Crystal, Case, Method, Remark, Isotropic ⁷³Ge hyperfine coupling a [MHz], Axial ⁷³Ge hyperfine coupling b (A∥ = a + 2b) [MHz]
germanium, "substitutional N, at the measured lattice, charge 0, spin 1/2, about C3v symmetry, nucleus: Ge with 1 N at 2.10 Å and 3 Ge at 2.50 Å, 3.44 Å from the atom with the most spin", r2SCAN on HSE06 geometries, "probably depends on the cell's size; sensitive to the k-mesh; rough, as it's sensitive to the k-mesh; the isotropic part lacks core polarization", -4.91, -2.22